First-principles data

According to DFT-HSE06, CaCdPCl (P-3m1) has a calculated bandgap of 2.41 eV.